Calculated properties

- P-doped 4H-SiC (P6₃mc, 1.0×10²¹ cm⁻³, 2.08% of Si sites substituted), periodic array of neutral dopants, site beside 4 C (quasi-cubic), at the undoped r2SCAN lattice, site symmetry 3m, no spin-orbit coupling: HSE06 on r2SCAN geometries (remark: not checked against measurements; another form is close in energy, and other methods may prefer it) Fermi-surface band velocity as a fraction of the undoped band's, corrected for folding by the dopant superlattice 0.98, Bloch character of the unfolded band at the Fermi energy 98 %, contribution of phosphorus orbitals to the band on the Fermi surface (FS) 3.7 %, percentage contribution of the replaced atom to the undoped band at the Fermi level 1.3 %
- the aqueous cleavage of the Si-O bond of Si(OH)3-OAl(OH)3⁻ (a cluster model of a silicate of Al) by F⁻, 3 further explicit waters, etchant at 1 mol/L, an alternative to the lowest path found, associative path: ωB97M-V/C-PCM//B3LYP-D4 (remark: this method missed its lab check; continuum solvation is poor at so high a charge; the metal has fewer neighbors than in many solids, so may react far more easily than its film; the metal may hold too few waters; forms with a further bridge, which can be much lower, were left out) Gibbs energy of activation at 25 °C taken as the largest increase from the reactants or any preceding minimum 101.4 kJ/mol
- a-Ga-Zn-O (cation ratio Ga:Zn = 1:5), O atom (bonded to 4 Zn; 3.44 Å from the defect) at interstitial H (charge -1; as H on metal; nearest metals Zn at 1.6 Å, Zn at 1.7 Å, Zn at 2.2 Å, Zn at 2.8 Å and Zn at 3.2 Å): r²SCAN (remark: such values missed their lab check; a learned potential made the glass; usually not the lowest form at this charge; includes a lasting rearrangement of the glass) ¹⁷O quadrupole coupling constant (C_Q) 1.77 MHz, electric-field-gradient (EFG) asymmetry η 0.62
- cyclo[CH2CH2CH2CHCH] adsorbed on Si-terminated C49-TiSi2(021) (axes a < c < b): RPBE//rev-vdW-DF2 (remark: the same calculation in rev-vdW-DF2 missed its lab check) surface binding energy of the adsorbate, Eb (negative if bound) -0.25 eV, formation energy w.r.t. CH4(g) + H2(g) 5.12 eV
- the aqueous cleavage of the Si-O bond of SiH3-OSiH3 (a cluster model of hydrogen silsesquioxane) by water, 3 further explicit waters, in pure water, associative path: PBE0-D3(BJ)/SMD//B3LYP-D4 (remark: this method missed its lab check; in ωB97M-V/SMD it lies below a neighboring minimum, so is no barrier from that side) G_rel of the 1st TS (Si–O formation with 2-fold H transfer, 25 °C, separated reactants as reference) 78.6 kJ/mol, ΔG_TS2 (Si-O breaking + 2 H transfers, T = 25 °C, relative to the free reactants) 77.7 kJ/mol
- amorphous form of InGaZnO4, O atom (bonded to 3 Ga; 2.68 Å from the defect) at an O vacancy holding one H (charge -1; as H on metal; the missing O was bonded to 1 In, 2 Ga and 1 Zn; nearest metals Zn at 1.8 Å, Ga at 2.2 Å, Ga at 2.4 Å, In at 2.5 Å and Ga at 2.9 Å): LAK on r2SCAN geometries (remark: such values missed their lab check; a learned potential made the glass; it may ionize in a larger cell; metals trap two of the electrons, and in HSE06 such forms are almost never as stable as charge +1; includes a lasting rearrangement of the glass) ¹⁷O quadrupole coupling constant (C_Q) 5.41 MHz
- gas-phase reaction WF6(CO) → WF6 + CO: PBE0-D3(BJ) (remark: this method missed its lab check; a ligand is only loosely held) BDE at 298 K 1.3 kJ/mol, ΔS_rxn at 298 K and 1 bar 82 J/(mol K)
- HfO2:Ti (Pca2₁, Ti on 6.25% of cation sites), (111) film at 0% biaxial strain, one quasi-random Hf30Ti2O64 cell, uniform polarization reversal with oxygen crossing the cation planes, through Pbcm: r2SCAN+rVV10 mean anion travel with respect to the cation sublattice 0.691 Å, Z* of an anion averaged over its travel -2.04 e
- epitaxial Mg film lattice-matched in plane to the bare TiN(100) substrate: r2SCAN+rVV10 biaxial misfit strain relative to fcc (100) at equal atomic volume (tensile positive) -5.7 %
- Ru(0001) with one hcp-bound O atom per four top-layer Ru atoms (2×2 periodicity), surface Ru atom (bonded to 9 Ru, and to O of the adsorbate; 1.2 Å below the adsorbate-free surface's top heavy atom) beside intact adsorbed CO2, coverage 0.99 per nm²: r2SCAN ΔSCF on r2SCAN+rVV10 geometries binding energy of the Ru 3d5/2 photoemission line (zero at the Fermi level, calibrated using one measured line) 279.59 eV, Ru 3d5/2 relative binding energy (substrate line set to zero) -0.41 eV, Ru 3d5/2 XPS shift due to initial-state effects, measured from the substrate's own peak -0.36 eV, core-hole screening contribution to the Ru 3d5/2 BE shift relative to the substrate signal -0.05 eV
- dissociative ionization of gaseous ScOBr into ScBr + O⁺ + 2 e⁻ by electron impact: PBE0-D3(BJ)//ωB97X-D3(BJ) (remark: not checked against measurements; a ground state's spin is unsure) Eth (thermochemical, 0 K) 20.75 eV
- Si(100)-(2×1), with one H on each dimer atom, Ta atom (bonded to H and 5 Cl) of intact adsorbed TaCl5, coverage 0.85 per nm²: r2SCAN+rVV10 Ta–H bond length 2.01 Å, shortest Ta–Cl bond length 2.25 Å, largest bonded Ta–Cl distance 2.33 Å, z − z(top heavy atom of the adsorbate-free surface) 3.2 Å
- gas-phase reaction Ag(NEtMe) → Ag(NHMe) + C2H4: PBE0-D3(BJ) (remark: not checked against measurements) single-step enthalpy barrier at 298 K 194.3 kJ/mol, one-step activation entropy at 298 K and 1 bar -3 J/(mol K)
- gaseous CH3CHCHN(CH3)CH3: PBE0-D3(BJ) nearest-neighbour C–H distance 1.080 Å, d_max(C-H) 1.10 Å, minimum C-C distance 1.340 Å, longest carbon-carbon bond length 1.49 Å, nearest-neighbour C–N distance 1.380 Å, d_max(C-N) 1.44 Å
- aqueous half-reaction [Ce(HO2)(H2O)7]³⁺ + e⁻ ⇌ [Ce(HO2)(H2O)6]²⁺ + H2O, ligand, in any protonation state: peroxide: r2SCAN-D4/SMD//B3LYP-D4 with 12 explicit outer waters (remark: the method's mean absolute error on like measurements is 0.30 V; Ce's f orbital was held fixed, which can move it by several kJ/mol) standard potential E° vs. SHE 0.56 V
- Al atom adsorbed on the mixed Al–Rh termination of CsCl-type RhAl(110), ideal cut: RPBE + transition-state theory with r2SCAN vibrations (remark: the same calculation in r2SCAN missed its lab check on pure metals' adatoms) log10 of the surface-defect hopping diffusivity in cm²/s at 300 °C, parallel to [001] -6.9, lg(δD) for surface mass transport parallel to [001], δD in cm³/s, T = 100 °C, stoichiometric crystal -29.2, lg(δD) for surface mass transport parallel to [001], δD in cm³/s, T = 300 °C, stoichiometric crystal -22.4, lg(δD) for surface mass transport parallel to [001], δD in cm³/s, T = 400 °C, stoichiometric crystal -20.5
- Al0.75Sc0.25N in the flat-layer P6_3/mmc-type hexagonal structure (planarity imposed), 16.7% of cation sites occupied by La, clamped to the wurtzite phase's (0001) plane at 0% biaxial strain, one quasi-random Al28Sc12La8N48 cell: r²SCAN (remark: not checked against measurements) lattice constant a 3.370 Å, c lattice parameter 5.035 Å
- zinc blende Al0.75Sc0.25N with In on 12.5% of the cation sites, stress-free, one quasi-random Al30Sc12In6N48 cell: GGA-PBEsol (remark: not checked against measurements) lattice constant a 4.565 Å
- Hf0.5Zr0.5O2 in the monoclinic P21/c structure with 6.25% O-site vacancies, uncompensated, stress-free, one quasi-random Hf16Zr16O60 cell: r2SCAN+rVV10 (remark: not checked against measurements) polycrystalline bulk modulus in the Hill approximation 162 GPa, isotropic aggregate shear modulus, (GV + GR)/2 94 GPa
- reaction Sc(MeCp)3* → Sc(MeCp)2* + (MeCp)* on Al/Sc-terminated Al3Sc(111): harmonic transition-state theory on rev-vdW-DF2 (remark: this method missed its lab check on barriers; only an estimate, as no saddle converged) log10 k_fwd (s⁻¹) at 200 °C 4.6, log10 k_fwd (s⁻¹) at 300 °C 6.0, log10 k_fwd (s⁻¹) at 400 °C 7.0, common logarithm of the rate constant of the back reaction in s⁻¹ per site, at 300 °C and unit coverages -0.8, reactive sticking coefficient at 300 °C (log10) -0.1
- an isolated pair of neutral B atoms, lowest electronic state found, head-on collision, by centre-of-mass energy: scalar-relativistic Hartree-Fock (remark: not checked against measurements) minimum interatomic separation R_min in a collision at 1000 eV 0.1627 Å, minimum interatomic separation R_min in a collision at 3000 eV 0.0778 Å
- unsupported (101) nanosheet comprising 5 cationic layers of t-Hf0.5Zr0.5O2 (P42/nmc), indexed on a 3.6 × 3.6 × 5.2 Å cell, Hf and Zr in alternate planes, 2×1 cell, bare: r2SCAN+rVV10 (remark: not checked against measurements) mean surface M–(μ_3-O) bond distance 2.23 Å, average Bader charge of 3-fold coordinated surface O -1.34 e, mean surface M–(μ_4-O) bond distance 2.20 Å, average Bader charge of 4-fold coordinated surface O -1.33 e
- 3-monolayer-thick WS2 film stacked AbA/BcB/CbC from bottom to top, sites lettered from the bottom, anions in capitals: r2SCAN+rVV10 (remark: not checked against measurements) areal binding energy per interlayer interface 22.23 meV Å⁻², electrostatic potential jump from the vacuum below to the vacuum above -54.2 mV, vertical electric polarisation P_2D (upwards taken as positive) -0.480 pC/m
- 180° ferroelectric domain wall lying in the (11-20) plane of wurtzite Al0.875B0.125N, the armchair inversion boundary, one random arrangement of 240 sites: HSE06 on r2SCAN+rVV10 geometries (remark: not checked against measurements) DW energy 304 mJ/m², mean domain-wall motion barrier (rigid planar wall, one step) 271 mJ/m²
- the reaction W((CH3)3CN)* → W(CH3C(CH2)(CH3)N)* + H* on Si-terminated tetragonal WSi2(112): rev-vdW-DF2 (remark: this method missed its lab check) reaction barrier measured from the adsorbed reactant 1.87 eV
- [MoO3(C9H6NO)(OH)]2- in aqueous media, octahedral, singlet, ligand bound by 1 phenolic O and 1 ring N; ligand, in any protonation state: 8-hydroxyquinolinate: B3LYP-D4/C-PCM with 12 explicit outer waters mean bond length from Mo to the ligand's phenolic O 2.213 Å, Mo–N(ligand ring) bond length (mean) 2.345 Å, mean Mo–O(oxido) bond length 1.758 Å, mean Mo–O(hydroxo) distance 2.132 Å, H-bond count with outer waters (solute as donor) 1, number of hydrogen bonds accepted from outer-sphere water molecules 8
- bare (-111) surface of monoclinic HfO2, ligand transfer O* + NbCl5 → O-NbCl4* + Cl*, which hands Cl to a top Hf atom (originally bonded to 6 O), 1.31 nm² cell: transition-state theory on r2SCAN+rVV10 (remark: not checked against measurements; a higher saddle may lie on the way) log10 k (k in s⁻¹) at 150 °C, starting from the adsorbed state 7.7, log10 k (k in s⁻¹) at 250 °C, starting from the adsorbed state 8.6, log10 k (k in s⁻¹) at 350 °C, starting from the adsorbed state 9.2
- gaseous MgH2⁻, doublet, anion of: magnesium dihydride: ωB97X-D3(BJ) (remark: the ion is at best metastable) charge on the Mg atom from Hirshfeld population analysis (HPA) -0.34 e, Hirshfeld atomic charge of each H -0.33 e, net Hirshfeld spin population at the Mg site 0.90, Hirshfeld atomic spin population of each H 0.05
- α-cristobalite SiO2(101) surface with a single-silanol density of 4.9 nm⁻², reaction O-SiMe2(NMe2)* + H2O2 → O-SiMe(NMe2)(OMe)* + H2O (oxidant's insertion; following O-H* + SiMe2(NMe2)2 → O-SiMe2(NMe2)* + HNMe2; the grafted Si is bonded to one O of the surface), 1.63 nm² cell: r2SCAN+rVV10 (remark: a structure isn't fully relaxed) transition-state interatomic distance of the Si–O bond made in the reaction 1.84 Å, transition-state interatomic distance of the C–O bond made in the reaction 2.19 Å, transition-state interatomic distance of the H–O bond made in the reaction 2.05 Å, d(Si–C) at the TS (bond cleaved) 2.14 Å, d(O–O) at the TS (bond cleaved) 1.97 Å, d(O–H) at the TS (bond cleaved) 0.97 Å
- gaseous Htfac⁻, doublet, anion of: trifluoroacetylacetone (enol): ωB97X-D3(BJ) least positive Hirshfeld charge at a single F center -0.13 e, most positive fluorine Hirshfeld atomic charge -0.10 e, lowest Hirshfeld charge on any C atom not bonded to H -0.08 e, highest Hirshfeld (stockholder) charge on any C without a bound H 0.17 e, sum of Hirshfeld atomic charges in the OH group -0.13 e, sum of Hirshfeld atomic charges in the CH group -0.16 e
- gaseous SiCl(NH2)2, name: diamidochlorosilicon: binary-encounter-Bethe (BEB) theory on Hartree-Fock orbitals with an ωB97M-V threshold (remark: not checked against measurements) electron-impact TICS at 50 eV 10.6 Å², electron-impact TICS at 70 eV 11.2 Å², electron-impact TICS at 100 eV 10.8 Å², electron-impact TICS at 200 eV 8.47 Å², electron-impact TICS at 500 eV 4.92 Å², electron-impact TICS at 1000 eV 2.97 Å²
- biaxially strained (−1.5%) clean Si(001)-(2×1), neutral In atom on Si's site, 2.29 nm² cell: RPBE//r2SCAN+rVV10 (remark: r2SCAN+rVV10 missed its lab check; may include the trapping of the dopant's carrier) layer-9-to-top-layer segregation energy, negative values favour segregation -1.38 eV, second-layer (first subsurface layer) segregation energy, referenced to the ninth layer, negative if favourable -0.84 eV, ΔE_seg (L9 → L3, trough site between dimer rows), <0 favourable -0.57 eV, E_seg, 9th → 3rd layer, under a dimer row (negative if favorable) -0.78 eV, segregation energy to the 4th atomic layer from the 9th, between the dimer rows (negative = energetically favored) -0.37 eV, layer-9-to-layer-6 segregation energy, negative values favour segregation -0.06 eV